{"formula": "Sr-Ru-Ga compound Sr2RuGa", "sg": "R3m, rhombohedral", "xc": "rev-vdW-DF2", "lowest optical phonon frequency at Γ (imaginary shown as negative) [cm-1]": 73.40}
{"formula": "SrAlGaGe2", "sg": "I-4m2", "xc": "DFT-r2SCAN", "remark": "doubtful: it relaxed to a cell whose proportions differ from the given one's by over 8%", "lowest optical phonon frequency at Γ (imaginary shown as negative) [cm-1]": 71.73}
{"formula": "MgCu3B (magnesium copper boride)", "sg": "P6_3/mmc, hexagonal", "xc": "PET-OMAD-S (machine-learned potential)", "lowest optical phonon frequency at Γ (imaginary shown as negative) [cm-1]": -191.9}
{"formula": "In2GaN3 (indium gallium nitride)", "sg": "P-3m1, trigonal", "case": "+0.75% uniaxial strain along [0001]", "xc": "DFT-r2SCAN", "lowest optical phonon frequency at Γ (imaginary shown as negative) [cm-1]": 80.22}
{"formula": "Cu3In2GaO6", "sg": "C2/m", "xc": "PET-OMat-S (machine-learned potential)", "lowest optical phonon frequency at Γ (imaginary shown as negative) [cm-1]": 71.35, "direction-averaged lattice contribution to the thermal conductivity at 300 K [W/(m K)]": 11.87, "κ_l,avg (300 K, no isotope scattering) [W/(m K)]": 11.93}
{"formula": "In2Al3As4Sb", "sg": "Cm", "xc": "DFT-r2SCAN", "lowest optical phonon frequency at Γ (imaginary shown as negative) [cm-1]": 52.66}
{"formula": "LaScTa2O8 (lanthanum scandium tantalum oxide)", "sg": "C2, monoclinic", "case": "on the lattice of LaLuTa2O8", "xc": "DFT-HSE06", "lowest optical phonon frequency at Γ (imaginary shown as negative) [cm-1]": 74.24}
{"formula": "Ni2GeO4", "sg": "Fd-3m", "case": "at 12 GPa", "xc": "DFT-r2SCAN", "lowest optical phonon frequency at Γ (imaginary shown as negative) [cm-1]": 174.8}
{"formula": "AlGa4As5 (aluminum gallium arsenide)", "sg": "R3m, rhombohedral", "xc": "PET-OMat-S (machine-learned potential)", "lowest optical phonon frequency at Γ (imaginary shown as negative) [cm-1]": 42.71}
{"formula": "Ti2Pd2GeSi", "sg": "R3m, rhombohedral", "case": "+2.4% biaxial strain in the (0001) plane, other dimensions held", "xc": "DFT-PBEsol", "lowest optical phonon frequency at Γ (imaginary shown as negative) [cm-1]": 60.50}
{"formula": "Cd3Zn3SeTe5", "sg": "P3m1, trigonal", "xc": "PET-MAD-S 1.6 (machine-learned potential)", "lowest optical phonon frequency at Γ (imaginary shown as negative) [cm-1]": 20.98}
{"formula": "YMoN3 (yttrium molybdenum nitride)", "sg": "Pmc2_1, orthorhombic", "xc": "DFT-r2SCAN", "lowest optical phonon frequency at Γ (imaginary shown as negative) [cm-1]": 100.8}
{"formula": "Mn-Cu-In compound MnCu4In", "sg": "F-43m, cubic", "xc": "PET-OMat-S (machine-learned potential)", "lowest optical phonon frequency at Γ (imaginary shown as negative) [cm-1]": 64.66}
{"formula": "SrN6", "sg": "Fddd", "xc": "DFT-r2SCAN", "lowest optical phonon frequency at Γ (imaginary shown as negative) [cm-1]": 56.98, "average high-frequency dielectric constant": 2.839, "directionally averaged long-wavelength refractive index": 1.685}
{"formula": "V-Ir compound VIr3", "sg": "Pm-3m, cubic", "case": "at 9 GPa", "xc": "DFT-HSE06", "lowest optical phonon frequency at Γ (imaginary shown as negative) [cm-1]": 130.5}
{"formula": "Ga6As5Sb", "sg": "P3m1, trigonal", "xc": "DFT-r2SCAN", "lowest optical phonon frequency at Γ (imaginary shown as negative) [cm-1]": 35.81, "direction-averaged lattice contribution to the thermal conductivity at 300 K [W/(m K)]": 24.06, "κ_L perpendicular to c at 300 K [W/(m K)]": 28.08, "κ_l,avg (300 K, no isotope scattering) [W/(m K)]": 24.58}